Simulation summary

r²SCAN+rVV10 run on titanium copper antimonide (Ti5CuSb3) in P63/mcm, No. 193, (11-22) surface finished: E_vac − EF = 4.03 eV
r²SCAN+rVV10 run on lanthanum antimonide (La5Sb3) in P63/mcm, No. 193, (10-12) surface finished: E_vac − EF = 3.01 eV
r2SCAN run on (100)-oriented intermetallic ZrCo4Al surface in F-43m, No. 216 finished: E_vac − EF = 4.52 eV
r2SCAN run on (211)-oriented intermetallic VRh4Pt4 surface in I4/mmm, No. 139 finished: E_vac − EF = 4.79 eV
r2SCAN run on Ba3MgIr2O9 in P63/mmc, (11-20) surface finished: E_vac − EF = 4.54 eV
r2SCAN run on (010)-oriented intermetallic HoGa surface in Cmcm, No. 63 finished: E_vac − EF = 3.00 eV
r2SCAN run on (100)-oriented intermetallic MgTa3Os4 surface in I4/mmm, No. 139 finished: E_vac − EF = 4.83 eV
PBEsol run on lanthanum nickel silicide (La3Ni4Si4) in Immm, No. 71, (013) surface, non-spin-polarized finished: E_vac − EF = 3.02 eV
r2SCAN run on (411)-oriented intermetallic CoPd8 surface in I4/mmm, No. 139 finished: E_vac − EF = 4.91 eV
r2SCAN run on (10-11)-oriented intermetallic DyGa3 surface in R-3m, No. 166 finished: E_vac − EF = 4.27 eV
r2SCAN run on iron cobalt boride (FeCo2B) in Pnma, No. 62, (111) surface finished: E_vac − EF = 4.48 eV
r2SCAN run on (010)-oriented AsCuPtSe2 surface in Cmc21, No. 36 finished: E_vac − EF = 4.58 eV
r2SCAN run on cobalt digermanide (CoGe2) in Cmce, No. 64, (311) surface, non-spin-polarized finished: E_vac − EF = 4.69 eV
r2SCAN run on Sc2Pd3Ga in P-3m1, (10-14) surface finished: E_vac − EF = 3.83 eV
PBEsol run on (11-20)-oriented intermetallic LaPd2Ga3 surface in P6/mmm, No. 191 finished: E_vac − EF = 4.03 eV
r2SCAN run on (213)-oriented intermetallic CoBe3 surface in I4/mmm, No. 139 finished: E_vac − EF = 4.63 eV